Calculations on Cd-substituted SiGe (F-43m, 1.56% Cd occupancy on the Si site, 3.7×10²⁰ cm⁻³) (ordered alloy, periodically repeated neutral dopants, lattice constants fixed at the undoped r2SCAN values, no SOC) with TASK on r2SCAN geometries (remark: not checked against measurements; its carriers are neither clearly free nor bound; the valence band edge is ill-defined) yield a theoretical mean energy of the majority-spin impurity band in the gap (above the valence band edge) of 0.10 eV, a theoretical bottom of the majority-spin impurity band in the gap (above the valence band edge) of 0.01 eV, a theoretical top of the majority-spin impurity band in the gap (above the valence band edge) of 0.27 eV, a filling of the majority-spin impurity band in the gap of 48 %, a share on Cd of the majority-spin impurity band in the gap of 11 % and a share on Cd's neighbors of the majority-spin impurity band in the gap of 27 %.
With HISS, we obtain for an F-decorated As vacancy near the interface of In0.5Ga0.5As grown pseudomorphically on InP(001) (In0.5Ga0.5As side of interface 1, d = 0.8 Å) (remark: one site in one model; not checked against measurements) a passivation reaction energy (negative if exothermic) exchanging atoms with F2 molecules (Fermi level at mid-gap of In0.5Ga0.5As) of -4.23 eV and a passivation reaction energy (negative if exothermic) from HF, releasing 1/2 H2 (Fermi level at mid-gap of In0.5Ga0.5As) of -1.19 eV.